According to PBEsol, HfGe2SiO8 in Cmmm has a calculated band gap of 2.3 eV.